{"compound": "Ba2ZrRuO6", "space_group": "Fm-3m, #225", "method": "SevenNet-l3i5 (machine-learned potential)", "shear modulus (Hill average) [GPa]": 77.76, "Young's modulus (Hill average) [GPa]": 200.0, "elastic constant C11 [GPa]": 283.8, "elastic constant C12 [GPa]": 91.93, "elastic constant C44 [GPa]": 67.54, "Poisson's ratio (Hill average)": 0.286}
{"compound": "ThOTe", "space_group": "P4/nmm, #129", "method": "SevenNet-l3i5 (machine-learned potential)", "shear modulus (Hill average) [GPa]": 35.45, "Young's modulus (Hill average) [GPa]": 91.35, "elastic constant C11 [GPa]": 149.2, "elastic constant C12 [GPa]": 67.10, "elastic constant C13 [GPa]": 58.32, "elastic constant C33 [GPa]": 63.32}
{"compound": "ordered Mg0.5Cd0.5CoO2", "space_group": "Pm, #6", "method": "PET-OMat-S (machine-learned potential)", "remark": "not the ground state", "shear modulus (Hill average) [GPa]": 28.26, "Young's modulus (Hill average) [GPa]": 78.15, "Poisson's ratio (Hill average)": 0.383, "longitudinal speed of sound in a polycrystal [km/s]": 5.483, "transverse speed of sound in a polycrystal [km/s]": 2.390, "elastic Debye temperature [K]": 338.6}
{"compound": "NiPdSi2", "space_group": "P2_1/m, #11", "method": "MACE-MPA-0 (machine-learned potential)", "shear modulus (Hill average) [GPa]": 66.45, "Young's modulus (Hill average) [GPa]": 174.9}
{"compound": "ordered Ba0.5Ca0.5CdSi", "space_group": "Pmm2, #25", "method": "PET-MAD-S 1.6 (machine-learned potential)", "shear modulus (Hill average) [GPa]": 25.28, "Young's modulus (Hill average) [GPa]": 63.81}
{"compound": "Al3NAs2", "space_group": "I-4m2, #119", "method": "PET-OMat-S (machine-learned potential)", "shear modulus (Hill average) [GPa]": 54.80, "Young's modulus (Hill average) [GPa]": 136.9, "elastic constant C11 [GPa]": 180.4, "elastic constant C12 [GPa]": 41.88, "elastic constant C13 [GPa]": 65.95, "elastic constant C33 [GPa]": 117.0}
{"compound": "ordered HfSi0.75Ge0.25", "space_group": "P2/m, #10", "method": "PET-MAD-S 1.6 (machine-learned potential)", "shear modulus (Hill average) [GPa]": 43.56, "Young's modulus (Hill average) [GPa]": 116.3, "Poisson's ratio (Hill average)": 0.335, "longitudinal speed of sound in a polycrystal [km/s]": 4.164, "transverse speed of sound in a polycrystal [km/s]": 2.073, "elastic Debye temperature [K]": 265.1}
{"compound": "GeSSe", "space_group": "P3m1, #156", "method": "PBE+D3", "shear modulus (Hill average) [GPa]": 19.40, "Young's modulus (Hill average) [GPa]": 49.21, "elastic constant C11 [GPa]": 118.9, "elastic constant C12 [GPa]": 41.70, "elastic constant C13 [GPa]": 12.81, "elastic constant C33 [GPa]": 29.48}
{"compound": "ordered Co3Sn0.5Ge0.5C", "space_group": "P4/mmm, #123", "method": "PET-OMat-S (machine-learned potential)", "shear modulus (Hill average) [GPa]": 49.83, "Young's modulus (Hill average) [GPa]": 138.4, "elastic constant C11 [GPa]": 323.9, "elastic constant C12 [GPa]": 152.5, "elastic constant C13 [GPa]": 148.5, "elastic constant C33 [GPa]": 322.2}
{"compound": "trigonal Se", "space_group": "P3_121, #152", "method": "DFT (PBE)", "shear modulus (Hill average) [GPa]": 7.19, "Young's modulus (Hill average) [GPa]": 17.60, "elastic constant C11 [GPa]": 9.12, "elastic constant C12 [GPa]": 3.02, "elastic constant C13 [GPa]": 10.61, "experiment": "shear modulus = 9 GPa, Young's modulus = 23.4 GPa (hexagonal, isotropic average of single-crystal elastic constants, ultrasonics), C11 = 18.7 GPa (hexagonal, single crystal, 300 K), C12 = 7.1 GPa (hexagonal, single crystal, 300 K), C13 = 26.2 GPa (hexagonal, single crystal, 300 K)"}
{"compound": "TiTaCN", "space_group": "P3m1, #156", "method": "PET-OMat-S (machine-learned potential)", "shear modulus (Hill average) [GPa]": 122.1, "Young's modulus (Hill average) [GPa]": 316.3, "elastic constant C11 [GPa]": 459.6, "elastic constant C12 [GPa]": 144.0, "elastic constant C13 [GPa]": 114.1, "elastic constant C33 [GPa]": 672.7}
{"compound": "ordered InGa0.5Al0.5Se3", "space_group": "P-6m2, #187", "method": "MACE-MPA-0 (machine-learned potential)", "shear modulus (Hill average) [GPa]": 13.58, "Young's modulus (Hill average) [GPa]": 37.76, "elastic constant C11 [GPa]": 77.78, "elastic constant C12 [GPa]": 68.37, "elastic constant C13 [GPa]": 32.43, "elastic constant C33 [GPa]": 97.72}
{"compound": "ordered Ba0.5Ca0.5HfO3", "space_group": "Pmm2, #25", "method": "DFT (PBE)", "shear modulus (Hill average) [GPa]": 75.17, "Young's modulus (Hill average) [GPa]": 192.2, "Poisson's ratio (Hill average)": 0.278, "longitudinal speed of sound in a polycrystal [km/s]": 5.801, "transverse speed of sound in a polycrystal [km/s]": 3.216}
{"compound": "HgAg3", "space_group": "Pm-3m, #221", "system": "on the lattice of HgTi3", "method": "PET-OMAD-S (machine-learned potential)", "shear modulus (Hill average) [GPa]": 39.48, "Young's modulus (Hill average) [GPa]": 107.1, "elastic constant C11 [GPa]": 160.6, "elastic constant C12 [GPa]": 105.3, "elastic constant C44 [GPa]": 50.19, "Poisson's ratio (Hill average)": 0.356}
{"compound": "GeSnO3", "space_group": "Pm-3m, #221", "method": "DFT (PBE)", "shear modulus (Hill average) [GPa]": 72.84, "Young's modulus (Hill average) [GPa]": 186.1, "elastic constant C11 [GPa]": 260.5, "elastic constant C12 [GPa]": 78.46, "elastic constant C44 [GPa]": 62.74}
{"compound": "ordered InP0.5As0.5", "space_group": "P3m1, #156", "method": "PET-OMAD-S+D3(BJ) (machine-learned potential)", "shear modulus (Hill average) [GPa]": 26.97, "Young's modulus (Hill average) [GPa]": 70.95, "elastic constant C11 [GPa]": 102.2, "elastic constant C12 [GPa]": 51.01, "elastic constant C13 [GPa]": 37.99, "elastic constant C33 [GPa]": 118.2}
{"compound": "B1 InN", "method": "DFT (PBE)", "shear modulus (Hill average) [GPa]": 94.01, "Young's modulus (Hill average) [GPa]": 234.9, "elastic constant C11 [GPa]": 248.4, "elastic constant C12 [GPa]": 109.8, "elastic constant C44 [GPa]": 115.3, "Poisson's ratio (Hill average)": 0.249}
{"compound": "B1 ZnO", "method": "MACE-MPA-0 (machine-learned potential)", "shear modulus (Hill average) [GPa]": 67.04, "Young's modulus (Hill average) [GPa]": 179.2, "elastic constant C11 [GPa]": 241.7, "elastic constant C12 [GPa]": 153.1, "elastic constant C44 [GPa]": 88.49, "Poisson's ratio (Hill average)": 0.337, "experiment": "ZnO (P63mc): Young's modulus = 116 GPa (ceramic, 298 K, 1.8% porosity); ZnO (hexagonal, P63mc): shear modulus = 45 GPa (293 K, polycrystal average from single-crystal data), Poisson's ratio = 0.358 (polycrystal, 293 K)"}
{"compound": "ordered Sn0.5Ge0.25Si0.25O2", "space_group": "Pmmm, #47", "method": "SevenNet-l3i5 (machine-learned potential)", "shear modulus (Hill average) [GPa]": 111.3, "Young's modulus (Hill average) [GPa]": 283.8, "Poisson's ratio (Hill average)": 0.275, "longitudinal speed of sound in a polycrystal [km/s]": 7.698, "transverse speed of sound in a polycrystal [km/s]": 4.287, "elastic Debye temperature [K]": 645.9}
{"compound": "In2GaSb3", "space_group": "P3m1, #156", "method": "PET-OMat-S (machine-learned potential)", "shear modulus (Hill average) [GPa]": 18.64, "Young's modulus (Hill average) [GPa]": 47.95, "elastic constant C11 [GPa]": 65.80, "elastic constant C12 [GPa]": 25.82, "elastic constant C13 [GPa]": 19.80, "elastic constant C33 [GPa]": 74.15}
{"compound": "Mn3Co6Zn2Sb", "space_group": "P-3m1, #164", "method": "PET-OMat-S (machine-learned potential)", "shear modulus (Hill average) [GPa]": 84.52, "Young's modulus (Hill average) [GPa]": 215.9, "elastic constant C11 [GPa]": 303.7, "elastic constant C12 [GPa]": 98.84, "elastic constant C13 [GPa]": 80.37, "elastic constant C33 [GPa]": 325.8}
{"compound": "Ba2SnPbO6", "space_group": "P4/mmm", "method": "MACE-MPA-0 (machine-learned potential)", "shear modulus (Hill average) [GPa]": 66.91, "Young's modulus (Hill average) [GPa]": 168.6, "elastic constant C11 [GPa]": 204.9, "elastic constant C12 [GPa]": 80.84, "elastic constant C13 [GPa]": 66.27, "elastic constant C33 [GPa]": 217.0}
{"compound": "RbMg4ScAs4", "space_group": "P2/m, #10", "method": "PET-OMat-S (machine-learned potential)", "shear modulus (Hill average) [GPa]": 30.94, "Young's modulus (Hill average) [GPa]": 76.16}
{"compound": "SrPbTiSnO6", "space_group": "P4_2/mmc, #131", "method": "MACE-MPA-0 (machine-learned potential)", "shear modulus (Hill average) [GPa]": 86.94, "Young's modulus (Hill average) [GPa]": 219.9, "highest zone-centre vibration of the computed cell [cm⁻¹]": 770.0, "energy relative to the F-43m order [meV/atom]": 10.45, "Poisson's ratio (Hill average)": 0.265, "longitudinal speed of sound in a polycrystal [km/s]": 6.205}
{"compound": "ordered Cd0.75Hg0.25S0.75Se0.25", "space_group": "P3m1, #156", "method": "PET-OMat-S (machine-learned potential)", "shear modulus (Hill average) [GPa]": 16.58, "Young's modulus (Hill average) [GPa]": 44.80, "elastic constant C11 [GPa]": 73.25, "elastic constant C12 [GPa]": 41.49, "elastic constant C13 [GPa]": 35.54, "elastic constant C33 [GPa]": 80.27}
{"compound": "ordered Mg0.2Zn0.8O", "space_group": "C2/m, #12", "method": "MACE-MPA-0+D3(BJ) (machine-learned potential)", "shear modulus (Hill average) [GPa]": 77.68, "Young's modulus (Hill average) [GPa]": 204.4, "Poisson's ratio (Hill average)": 0.316, "longitudinal speed of sound in a polycrystal [km/s]": 6.833, "transverse speed of sound in a polycrystal [km/s]": 3.547, "elastic Debye temperature [K]": 551.6}
{"compound": "wurtzite GaSb", "space_group": "P63mc", "method": "DFT (PBEsol)", "shear modulus (Hill average) [GPa]": 27.63, "Young's modulus (Hill average) [GPa]": 69.19, "elastic constant C11 [GPa]": 90.98, "elastic constant C12 [GPa]": 33.86, "elastic constant C13 [GPa]": 17.15, "elastic constant C44 [GPa]": 21.37, "experiment": "GaSb (F-43m): shear modulus = 34 GPa (polycrystal, 298 K), Young's modulus = 85 GPa (polycrystal, 298 K)"}
{"compound": "ordered As0.5Sb0.5Ta0.25Nb0.75Ge", "space_group": "I4mm, #107", "method": "SevenNet-l3i5 (machine-learned potential)", "shear modulus (Hill average) [GPa]": 63.34, "Young's modulus (Hill average) [GPa]": 166.9, "elastic constant C11 [GPa]": 279.6, "elastic constant C12 [GPa]": 85.19, "elastic constant C13 [GPa]": 106.1, "elastic constant C33 [GPa]": 221.5}
{"compound": "wurtzite GaP", "space_group": "P63mc", "method": "DFT-LDA", "shear modulus (Hill average) [GPa]": 52.26, "Young's modulus (Hill average) [GPa]": 131.8, "elastic constant C11 [GPa]": 168.7, "elastic constant C12 [GPa]": 61.34, "elastic constant C13 [GPa]": 43.21, "experiment": "GaP (F-43m): shear modulus = 56.5 GPa, Young's modulus = 142 GPa"}
{"compound": "KLiS", "space_group": "P6_3/mmc, #194", "method": "DFT (PBE)", "shear modulus (Hill average) [GPa]": 19.58, "Young's modulus (Hill average) [GPa]": 47.34, "elastic constant C11 [GPa]": 63.62, "elastic constant C12 [GPa]": 16.78, "elastic constant C13 [GPa]": 12.94}
{"compound": "ordered YSc0.5Ga0.5N2", "space_group": "Cm, #8", "method": "PET-OMAD-S+D3(BJ) (machine-learned potential)", "remark": "doubtful: the cell is unstable against strain in DFT", "shear modulus (Hill average) [GPa]": 86.54, "Young's modulus (Hill average) [GPa]": 222.1, "Poisson's ratio (Hill average)": 0.283, "longitudinal speed of sound in a polycrystal [km/s]": 6.947, "transverse speed of sound in a polycrystal [km/s]": 3.822, "elastic Debye temperature [K]": 550.8}
{"compound": "Pb3ZrTi2O9", "space_group": "Pm, #6", "method": "DFT (PBEsol)", "shear modulus (Hill average) [GPa]": 35.84, "Young's modulus (Hill average) [GPa]": 95.16}